HSE gives an In–Cu defect pair (In_{Hf}–Cu_{i}) in monoclinic HfO2 (space group No. 14) (charge -1, spin 1/2, about C1 symmetry, nucleus: O with 4 Hf at 2.12 to 2.30 Å, 2.89 Å from the atom with the most spin) (remark: this charge is never the stable one) an isotropic ¹⁷O hyperfine coupling a of -15.3 MHz, an axial ¹⁷O hyperfine coupling b (A∥ = a + 2b) of -7.50 MHz, a quadrupole coupling eQVzz/h of ¹⁷O of -0.47 MHz, a field-gradient asymmetry η of 0.39, a net spin on the atom (in its Voronoi cell) of 0.067 electrons and a net s spin on the atom (in its PAW sphere) of 0.002 electrons.

HSE gives oxygen-vacancy–hydrogen complex near the interface of an amorphous HfO2 film on amorphous SiO2 (2.0 Å into the amorphous HfO2 from interface 1) (remark: one site in one model; the passivant doesn't stay bonded at the defect; this method missed its lab check) an isotropic Hf-177 hyperfine coupling of the atom with the most spin (charge state +2) of 335.1 MHz.

r2SCAN on HSE06 geometries predicts that a Si–C defect pair (Si_{C}–C_{i}) in 4H-SiC (space group No. 186) (4H polytype, charge +1, spin 1/2, on the quasi-cubic site of C, about Cs symmetry, nucleus: Si with 3 C at 1.85 to 1.87 Å and 1 Si at 2.18 Å, 2.93 Å from the atom with the most spin, mean of 2 alike) (remark: this charge is never the stable one) has a net spin on the atom (in its Voronoi cell) of 0.041 electrons.

HSE predicts that Se on a lattice site (SeC) in diamond (C) (net spin 1 μB at charge -1 and 0 μB at charge -2, in a metastable form at charge -1) (remark: such values missed their lab check) has a relaxation energy (charge -1, from the geometry of charge -2) of 0.65 eV, a Huang Rhys factor (charge -1, from the geometry of charge -2) of 12, an effective phonon energy (charge -1, along the -1/-2 configuration coordinate) of 55 meV, a relaxation energy (charge -2, from the geometry of charge -1) of 0.69 eV, a Huang Rhys factor (charge -2, from the geometry of charge -1) of 13 and an effective phonon energy (charge -2, along the -1/-2 configuration coordinate) of 53 meV.

r2SCAN-D4//ωB97X-D3(BJ) gives MoHCl4 + SiH4 → MoH2Cl3 + SiH3Cl (gas-phase ligand exchange) (remark: not checked against measurements) a reaction enthalpy at 298 K of -20.8 kJ/mol.

r2SCAN+rVV10 gives the short-circuited Mo(110)/Pca2_1-Hf0.5Zr0.5O2(001)/Mo(110) heterostructure (8 cation planes thick, ordered alloy, bcc Mo strained to fit the film, abrupt single-domain model, polarization counted from cubic fluorite, with Mo in place of all the outermost cations and 1 O added for each outermost cation at its top interface, at the top electrode) (remark: this method missed its lab check; sensitive to spin; includes any change in the interface's bonding) a change in the electron barrier on polarization switching (pointing away from the electrode minus toward it) of 0.38 eV and an effective screening length of 0.033 Å.

rev-vdW-DF2//r2SCAN+rVV10 predicts that the reaction O-H* + LaCp3 → O-La(C5H5)2* + CpH (first ligand exchange) on hydroxylated α-Al2O3(0001) surface with 15.3 nm⁻² of bridging OH (1.37 nm² cell) (remark: not checked against measurements; a ligand has slipped in that state) has an adsorption energy before reaction (negative if bound) of -1.28 eV.

HSE06 on r2SCAN geometries predicts that an O atom (bonded to 2 In and 1 Zn; 2.89 Å from the defect) at an O vacancy holding one H (charge +1; as H on metal; the missing O was bonded to 3 In and 1 Zn; nearest metals In at 2.1 Å, In at 2.2 Å, Zn at 2.2 Å, In at 2.4 Å and Ga at 2.9 Å) in amorphous In-Ga-Zn-O (In:Ga:Zn = 3:1:1) (remark: such values missed their lab check; a learned potential made the glass) has a quadrupole coupling C_Q of ¹⁷O of 5.91 MHz.

r2SCAN-D4//ωB97X-D3(BJ) predicts that gaseous CoCp(py)⁺ (quartet, cation of: (cyclopentadienyl)(pyridine)cobalt) (remark: the doublet is spin-contaminated, so the true gap may differ much) has an electronic energy of the doublet relative to the quartet of 0.24 eV.

r²SCAN predicts that Pt at an interstitial site (Pt_{i}) in HfZrO4 (space group No. 65) has a distance from the Pt atom to its nearest neighbour, O (charge +2) of 2.00 Å, a distance from the Pt atom to its nearest neighbour, O (charge -2) of 2.30 Å and a distance from the Pt atom to its nearest neighbour, O (charge -4) of 2.27 Å.

LAK on r2SCAN geometries predicts that a Ga atom (bonded to 5 O; 3.34 Å from the defect) at interstitial H (charge +1; as a hydroxyl; nearest metals Ga at 2.4 Å, Ga at 2.5 Å, Ga at 2.9 Å, Ga at 3.0 Å and Ga at 3.0 Å) in non-crystalline Ga-Zn oxide of metal composition Ga:Zn = 5:1 (remark: such values missed their lab check; a learned potential made the glass) has a quadrupole coupling C_Q of ⁷¹Ga of 4.8 MHz.

rev-vdW-DF2 predicts that a 4-atom Ru cluster on bare monoclinic WO3(001) (unreacted with the surface) (remark: the same calculation in r2SCAN+rVV10 missed its lab check; the flat form isn't level) has an energy of the heaped or upright form less the flat-lying form of 1.07 eV.

r2SCAN+rVV10 gives a lone Zn ad-atom on Fe(100) (remark: this method missed its lab check on metal adatoms) an adsorption energy from the free atom (negative if bound) of -1.579 eV.

r2SCAN+rVV10 predicts that the reaction Si-O + HF → Si-F + H-O of one molecule with one Si-O bond in Y2Si2O7 (amorphous) (at one 1.65 Å bond picked for a low product, with the attacked Si bonded to 4 O, and the leaving O to 1 Si and 2 Y at angles of 92° and 122° to the bond, before the molecule comes) (remark: a learned potential made the glass) has a Bader charge of the attacked Si of 3.20 e and a Bader charge of the leaving O of -1.57 e.

r²SCAN gives a Mg–N defect pair (MgZr–NO) in monoclinic ZrO2 (space group No. 14) (charge +2, at a 3-fold site of O, C1 symmetry, local vibrational mode: the 2nd highest of 2, an asymmetric O-N-O stretch) a share of the mode's kinetic energy (on the defect's N) of 0.54, a share of the mode's kinetic energy (on an O 1.37 Å from the defect's N) of 0.32 and a share of the mode's kinetic energy (on an O 1.31 Å from the defect's N) of 0.08.

r²SCAN predicts that Pd on Mg's site in MgO (space group Fm-3m) (net spin 0 μB at charge +2 and 1 μB at charge +1) (remark: the carrier changes its orbital on the way; such barriers missed their lab check, and real ones can be far lower) has a Marcus capture barrier (electron capture at charge +2) of 2.02 eV, a classical capture barrier from the configuration-coordinate curves (hole capture at charge +1) of 0.00 eV and a Marcus capture barrier (hole capture at charge +1) of 0.01 eV.

rev-vdW-DF2 gives ZrHCpCl2 adsorbed on Al-terminated D023-ZrAl3(110) a shortest bond from adsorbate Zr to surface Al of 2.91 Å, a shortest bond from adsorbate Cl to surface Al of 2.31 Å, a shortest bond from adsorbate H to surface Al of 1.69 Å, a longest Zr-C bond length within the adsorbate of 2.53 Å, a longest C-C bond length within the adsorbate of 1.43 Å and a longest Zr-Cl bond length within the adsorbate of 2.71 Å.

optB88-vdW//rev-vdW-DF2 predicts that the reaction SiH4* + Cl* → SiH3* + HCl* on Ru/Si-terminated CsCl-type RuSi(110) precovered with 7.2 Cl per nm² (0.97 nm² cell) (remark: the same calculation in rev-vdW-DF2 missed its lab check on clean surfaces' barriers; the surface itself rearranges; the layer rearranges into a higher form than its reference, and a lower one may exist) has an activation barrier from the separately adsorbed reactants of 0.89 eV.

harmonic transition-state theory on optB88-vdW//rev-vdW-DF2 gives dissociation of adsorbed Si2H6 into 2 SiH3* on Ni/Si-terminated NiSi(111) precovered with 8.6 CO nm⁻² (1.16 nm² cell) (remark: the same calculation in rev-vdW-DF2 missed its lab check on clean surfaces' barriers; the surface itself rearranges; the layer rearranges into a higher form than its reference, and a lower one may exist; the saddle has no imaginary mode on a rigid slab; DFT didn't follow the whole path) a log10 of the backward rate constant in s⁻¹ (300 °C, per site at unit coverages) of -12.1.

r2SCAN+rVV10 gives the reaction Si-H* + Ti(NMe2)4 → Si-Ti(NMe2)3* + HNMe2 (ligand exchange on a hydrogen-ended surface) on silicon (100)-(2×1) surface, dimer dangling bonds each saturated by one H (1.18 nm² cell) (remark: the saddle covers only part of the step) a zero-point correction to the activation barrier (from the adsorbed state) of -0.03 eV and a zero-point correction to the transition-state energy (relative to the separated reactants) of -0.02 eV.

PBE0-D3(BJ)//ωB97X-D3(BJ) predicts that the vapor-phase conversion of Si(CH3)3(N(CH3)2) to SiCl(CH3)2(N(CH3)2) through ligand exchange with SiCl(CH3)3 (coproduct Si(CH3)4) (remark: not checked against measurements) has a reaction enthalpy at 298 K of -8.7 kJ/mol.

PBEsol on r2SCAN+rVV10 geometries gives a wurtzite Al0.67Sc0.33N(0001) film sandwiched between two Mo(110) electrodes under short-circuit boundary conditions (8 cation planes thick, ordered alloy with zigzag chains of the rarer cation, bcc Mo strained to fit the film, single domain, with 1/3 O added for each outermost cation at its top interface, polarized away from the top interface) (remark: the same calculation in HSE06 missed its lab check; an interface reacted) an electron barrier (interface that the polarization points away from) of 1.13 eV, an electron barrier (interface that the polarization points toward) of 1.14 eV, a hole barrier (interface that the polarization points away from) of 1.70 eV and a hole barrier (interface that the polarization points toward) of 1.69 eV.

r2SCAN+rVV10 gives the reaction O-H* + O-Ga(NMe2)2* → (O)2Ga(NMe2)* + HNMe2 (later ligand exchange; following O-H* + Ga(NMe2)3 → O-Ga(NMe2)2* + HNMe2; the grafted Ga is bonded to one O and one OH of the surface) on β-phase Ga2O3(010) surface after hydroxylation, with areal densities of 5.8 nm⁻² for terminal OH and 5.8 nm⁻² for bridging OH (1.37 nm² cell) (remark: not checked against measurements; other bonds change too) a reaction energy (to the separated products) of 1.01 eV, a reaction energy (to the adsorbed products, before desorption) of 0.16 eV and a desorption energy of the gaseous product of 0.85 eV.

LAK on r2SCAN geometries gives an O atom (of a hydroxyl; neighbours Zn at 2.00 Å (which has 4 O), In at 2.16 Å (6 O), In at 2.29 Å (5 O); H at 1.010 Å; 1.01 Å from the defect) at interstitial H (charge -1; as a hydroxyl; nearest metals Zn at 2.5 Å, Zn at 2.6 Å, Zn at 2.6 Å, Ga at 2.7 Å and In at 2.7 Å) in amorphous In-Ga-Zn-O (In:Ga:Zn = 2:1:3) (remark: such values missed their lab check; a learned potential made the glass; it may ionize in a larger cell; metals trap two of the electrons, and in HSE06 such forms are almost never as stable as charge +1) a quadrupole coupling C_Q of ¹⁷O of -3.67 MHz and a field-gradient asymmetry η of 0.16.

r²SCAN predicts that Ir incorporated on the P sublattice (IrP) in hexagonal MoP (space group No. 187) has a Bader charge of Ir of -0.82 e, a magnetic moment of Ir of 0 μB, a relaxation volume of 6.6 Å³, a shortest Ir-Mo distance of 2.55 Å and a shortest Ir-P distance of 3.10 Å.

HSE06 ΔSCF on r2SCAN geometries gives an O atom (of a hydroxyl; neighbours Zn at 1.98 Å (which has 4 O), In at 2.15 Å (5 O), Zn at 2.20 Å (4 O); H at 1.004 Å; 1.0 Å from the defect) at interstitial H (charge +1; as a hydroxyl; nearest metals Zn at 2.5 Å, Zn at 2.5 Å, In at 2.6 Å, Zn at 2.9 Å and Zn at 2.9 Å) in non-crystalline In-Zn oxide of metal composition In:Zn = 1:1 (remark: a learned potential made the glass; without the cell's charged background, about 0.2 eV higher per unit of positive charge) a core-level O 1s binding-energy shift (relative to its element's mean in the defect-free film) of 1.98 eV.

B2GP-PLYP-D3(BJ)//ωB97X-D3(BJ) gives gaseous Cr(C6H6) (name: (benzene)chromium) an electronic energy of the quintet relative to the septet of 0.61 eV.

harmonic transition-state theory on r2SCAN+rVV10//rev-vdW-DF2 gives AlCl3* → AlCl2* + Cl* on Al-terminated Al3Ti(110) with 17.1 Al/nm² preadsorbed (1.4 nm² cell) (remark: the same calculation in rev-vdW-DF2 missed its lab check on clean surfaces' barriers; the surface itself rearranges; may be too fast, as any rise to the separated fragments isn't counted) a log10 of the forward rate constant in s⁻¹ (200 °C) of 12.1, a log10 of the forward rate constant in s⁻¹ (300 °C) of 12.2 and a log10 of the forward rate constant in s⁻¹ (400 °C) of 12.3.

PBE0-D3(BJ)//ωB97X-D3(BJ) gives the reactant complex of the gas-phase oxidative addition WCp2 + N2H4 → W(NH2)2Cp2 (triplet) (remark: not checked against measurements; strong spin-orbit coupling is left out) an enthalpy at 298 K relative to the separated reactants of -16.0 kJ/mol.

RPBE//rev-vdW-DF2 predicts that decomposition of SiH3CH3* to CH3* + SiH3* on C54-structured TiSi2(111) with Si termination and a precoverage of 4.4 CH3CH(CH3)O/nm² (1.36 nm² cell) (remark: not checked against measurements; the surface itself rearranges; the layer rearranges into a lower form than its reference; an adsorbed state may be short-lived; the layer rearranges into a higher form than its reference, and a lower one may exist; the layer has a lower arrangement that the search missed; the search may have missed a lower arrangement of the layer) has a reaction energy (each species adsorbed separately) of 2.39 eV.

harmonic transition-state theory on r2SCAN+rVV10//rev-vdW-DF2 gives the reaction CH3CH2CH2CH2* → CH3CH2CH2CH* + H* on Si-terminated ZrSi2(021) (axes c < a < b) (remark: the same calculation in rev-vdW-DF2 missed its lab check on barriers) a log10 of the forward rate constant in s⁻¹ (200 °C) of 2.4, a log10 of the forward rate constant in s⁻¹ (300 °C) of 4.3, a log10 of the forward rate constant in s⁻¹ (400 °C) of 5.6 and a log10 of the backward rate constant in s⁻¹ (300 °C, per site at unit coverages) of 5.9.

transition-state theory with Eckart tunneling on r2SCAN-D4//ωB97X-D3(BJ) gives the gas-phase abstraction IrH(PF3)4 + CH3 → Ir(PF3)4 + CH4 (remark: not checked against measurements; overstated, as the saddle lies below the reactants; strong spin-orbit coupling is left out) a log10 of the rate constant in cm³ molecule⁻¹ s⁻¹ (100 °C, high-pressure limit) of -12.4, a log10 of the rate constant in cm³ molecule⁻¹ s⁻¹ (200 °C, high-pressure limit) of -12.6, a log10 of the rate constant in cm³ molecule⁻¹ s⁻¹ (300 °C, high-pressure limit) of -12.7 and a log10 of the rate constant in cm³ molecule⁻¹ s⁻¹ (400 °C, high-pressure limit) of -12.8.